rev-vdW-DF2 gives TiHf3S5Se3 (space group P3m1) an E_f of -1.5 eV per atom.

BEEF-vdW gives Fe4Co2PtNi3 (space group Amm2) (remark: doubtful: it includes the strain energy of another functional's geometry) an E_f of -0.1 eV per atom.